Calculated properties

Rh3Co4 (R-3m); LDA; total magnetic moment per atom: 1.09 μB/atom
RuAgO3 (Pmmm); HSE (remark: doubtful: the average over energy may be far from the value at the Fermi level itself, and can even change the other way); DOS near E_F (about ±0.4 eV): 0.218 states/eV per atom
In2SbBi (I-42d); MACE-MPA-0 (machine-learned potential); average volume per atom: 37.7 Å³ per atom
Sc4Rh2PdZn (R-3m), Ta_Sc center (next to 1 Pd, 4 Rh and 3 Zn), site fraction 1/16; r²SCAN; lattice parameter along the a axis: 4.603 Å; unit-cell edge length c: 22.63 Å; average of the 8 shortest interatomic distances from the doping site: 2.709 Å; ΔV_atom/V_atom: -0.135 %
ordered Sn0.375Si0.125Ge0.5 (Pmm2), In_Sn center (next to 2 Ge and 2 Sn), site fraction 1/12; GGA-PBEsol; ΔE_sub: 0.09 eV
MgMn2Pd5 (C2/m), Cd_Pd center (next to 2 Mg, 4 Mn and 6 Pd), site fraction 1/20; HSE (remark: doubtful: it includes the strain energy of another functional's geometry); ΔE_sub: 0.77 eV
ordered Ge0.6Si0.4 (C2/c); r²SCAN; lattice parameter along the a axis: 5.577 Å; lattice parameter b: 27.81 Å; unit-cell edge length c: 3.944 Å
Ag2SbAlTe4 (I-4), Zn_Ag center (site 2 of 2), site fraction 1/10; r²SCAN (remark: doubtful: the moment doesn't fit the electron count, so bands are partly filled on this k-mesh); net spin magnetization integrated over the cell: 0.750 μB; maximum local spin moment: 0.060 μB
ordered Hf0.75Zr0.25C (Pm-3m), neutral V_C center (next to 6 Hf), relative to the pure elements, supercell of 64 atoms; TM (remark: doubtful: it includes the strain energy of another functional's geometry); defect formation enthalpy ΔH_f: 1.59 eV
kesterite CZTS, Co_Zn center, site fraction 1/4; LDA (remark: doubtful: it includes the strain energy of another functional's geometry); ΔE_sub: 2.05 eV
LiInF3 (P-1); r²SCAN; m_e*: 0.84 m_0
LaAl2Ge2, (11-20) film, ≈8 Å thick, La → Mg substitution at the outermost La sites; GGA-PBEsol; theoretical bandgap: 0.00 eV
SrCa3Cu4 (P3m1), (11-20) surface, 6.2 Å film; r²SCAN; theoretical bandgap: 0.00 eV
Zr3Au2In (P4/mmm); PET-OMAD-S (machine-learned potential); average volume per atom: 19.7 Å³ per atom
RbKCaH4 (I4mm), (1 0 0) surface plane, 4.4 Å slab; PET-OMAD-S (machine-learned potential); surface energy σ: 0.26 J/m2
Ta2PdAl3 (P6_3/mmc); PET-OMAD-S (machine-learned potential); bulk elastic modulus: 166 GPa
CrB-type scandium monosilicide, (1 0 0) surface plane, 9.9 Å slab; GGA-PBEsol; surface energy σ: 2.04 J/m2
Co4N (Pm-3m), C substituting for N, 1 in 8; GGA-PBEsol; ΔE_sub: 0.84 eV
FeCo2F6 (P-31m); PBEsol+DMFT; long-time d-shell moment in the paramagnet (maximum over sites): 3.897 μB; largest unscreened (instantaneous) d-shell local moment: 3.910 μB
VS (P-6m2), (11-20) surface, 6.2 Å film; MACE-MPA-0 (machine-learned potential); surface energy σ: 1.01 J/m2
Ta2AuAl (P4mm); MACE-MPA-0 (machine-learned potential) (remark: without LO-TO splitting); ω_max(Γ): 290 cm⁻¹
Y3Rh2AuZn3 (P31m), neutral V_Zn center, 27-atom supercell; GGA-PBEsol; DOS near E_F (about ±0.4 eV): 0.578 states/eV per atom
Sr2Co3O5 (Immm); HSE; maximum local spin moment: 2.626 μB
Mn3V2PtC2 (Cm); LDA (remark: doubtful: it includes the strain energy of another functional's geometry); heat of formation: -0.18 eV per atom